Calculated properties

When Ca3NF3 [Pm-3m] is calculated with HSE06, the volume is 15.8 Å³ per atom.
When perovskite NdGaO₃ is calculated with DD-r²SCANH (remark: 4f levels left out), the calculated band gap is 6.62 eV. When it is measured, the band gap is 3.8 eV (single crystal).
When a neutral Zn vacancy in Th2AgZnSi2 [Pmm2] is calculated with r²SCAN+rVV10, the change of the net moment by a vacancy is 0.00 μB.
When a Si-for-P substitution in epsilon-VO(PO₄) [Cc] is calculated with the study of a defect (r²SCAN, against HSE06's band edges, with one trapped carrier's self-interaction removed), the defect's formation energy in mid-gap, under the growth that favours it is 1.79 eV.
When Y₃CoO₆ [Cmc2₁] is calculated with r²SCAN+U, the bulk modulus is 142 GPa.
When the (20-21) surface of Sr2NiGe3 [P6/mmm] is calculated with RPBE, the adsorption energy of whole N2 in RPBE is -0.82 eV.
We ran r²SCAN+rVV10 on ZrFeSi [Pnma] and found that its energy of formation is -0.72 eV per atom.
When the (100) surface of Rh2FeSn [I4/mmm] is calculated with r²SCAN, the surface energy is 1.84 J/m².
We ran r²SCAN on Pr₂Pt₃Ga₅ [Ibam] and found that its bulk modulus is 122 GPa.
When the (010) surface of RbGdHgS3 [Cmcm] is calculated with r²SCAN+rVV10, the ionization potential is 3.83 eV.
When AgInGeSe4 [I-4] is calculated with HSE06, the energy of formation is -0.46 eV per atom.
When Cd₂SiO₄ [Fddd] is calculated with r²SCAN, of the electrons alone, at long wavelengths, the birefringence is 0.072 and the refractive index is 1.916. Measurements on it find a size of the birefringence of 0.014 (at 589 nm).
When Hg on In's site in InAl2As3 [Cc] is calculated with the study of a defect (r²SCAN+rVV10, against HSE06's band edges), the defect's formation energy in mid-gap, under the growth that favours it is 0.42 eV and the defect's formation energy in mid-gap on its cheapest site, under the growth that favours it is 0.42 eV.
When LiAcN [P4/nmm] is calculated with r²SCAN, the density is 6.46 g/cm³, the energy above competing phases is -24 meV/atom, the cohesive energy is 4.18 eV/atom and the states at Fermi level is 0.33 per eV per atom.
We ran r²SCAN on Pd₄Se(001) [P4̄2₁c] and found that its surface energy is 1.20 J/m².
We ran r²SCAN+rVV10 on ZrCoP(101) [Pnma] (non-spin-polarized) and found that its surface energy is 2.34 J/m².